Computed values

1. LiTl3Co2Cl8 (P-3m1, No. 164): r2SCAN+U+rVV10 shifted to the HSE06 gap refractive index at 589 nm (across c) 1.91, refractive index at 589 nm (along c) 2.00
2. C20H16Cu2N4O21V8 (P-1): r2SCAN+rVV10 shifted to the HSE06 gap refractive index at 589 nm (at 27° from a) 1.89, refractive index at 589 nm (at 48° from c) 2.33, refractive index at 589 nm (at 53° from c) 2.79
3. Rb3PuCl7 (Cm, No. 8): r2SCAN+rVV10 shifted to the HSE06 gap refractive index at 589 nm (at 8° from a) 1.74, refractive index at 589 nm (along b) 1.84, refractive index at 589 nm (nearly perpendicular to the ab plane) 1.94
4. C11H23N3OS2 (P-1, No. 2): r2SCAN+rVV10 shifted to the HSE06 gap refractive index at 589 nm (nearly perpendicular to the ab plane) 1.67, refractive index at 589 nm (at 39° from a) 1.78, refractive index at 589 nm (at 35° from b) 1.84
5. NaBr11 (P-1): r2SCAN+rVV10 shifted to the HSE06 gap refractive index at 589 nm (at 43° from b) 2.34, refractive index at 589 nm (at 21° from c) 2.66, refractive index at 589 nm (at 42° from a) 2.87
6. RbTaWO6 (Ima2, No. 46): r2SCAN shifted to the HSE06 gap refractive index at 589 nm (along a) 2.12, refractive index at 589 nm (along b) 2.10, refractive index at 589 nm (along c) 2.05
7. TaNbCo2Sn2 (Pm, No. 6): r2SCAN shifted to the HSE06 gap refractive index at 589 nm (at 10° from a) 6.38, refractive index at 589 nm (along b) 6.38, refractive index at 589 nm (nearly perpendicular to the ab plane) 6.41
8. Cs2UO4 (I4/mmm, No. 139): r2SCAN shifted to the HSE06 gap refractive index at 589 nm (across c) 1.93, refractive index at 589 nm (along c) 1.94
9. ZnPtPuO6 (P-31c, No. 163): r2SCAN shifted to the HSE06 gap refractive index at 589 nm (across c) 3.24, refractive index at 589 nm (along c) 2.49
10. orthorhombic LiVO(PO4): r2SCAN+U shifted to the HSE06 gap refractive index at 589 nm (along a) 2.03, refractive index at 589 nm (along b) 1.83, refractive index at 589 nm (along c) 1.80
11. benitoite-type KMgP3O9: r2SCAN shifted to the HSE06 gap refractive index at 589 nm (across c) 1.54, refractive index at 589 nm (along c) 1.57
12. C8H12CuN6O6 (P-1): r2SCAN+rVV10 shifted to the HSE06 gap refractive index at 589 nm (at 52° from c) 1.47, refractive index at 589 nm (at 38° from a) 1.89, refractive index at 589 nm (at 51° from b) 1.98
13. La2Cu(SeO3)4 (P21/c, No. 14): r2SCAN shifted to the HSE06 gap refractive index at 589 nm (perpendicular to the bc plane) 1.79, refractive index at 589 nm (along b) 1.82, refractive index at 589 nm (along c) 1.88
14. K(O2)4 (P1, No. 1): r2SCAN shifted to the HSE06 gap refractive index at 589 nm (at 20° from a) 0.01, refractive index at 589 nm (at 48° from c) 1.07, refractive index at 589 nm (at 42° from b) 1.63
15. C5H6NO7V3 (P21, No. 4): r2SCAN+rVV10 shifted to the HSE06 gap refractive index at 589 nm (nearly perpendicular to the bc plane) 1.91, refractive index at 589 nm (along b) 1.98, refractive index at 589 nm (at 8° from c) 2.01
16. Ag2OsCl6 (R-3): r2SCAN+rVV10 shifted to the HSE06 gap refractive index at 589 nm (across c) 2.16, refractive index at 589 nm (along c) 2.20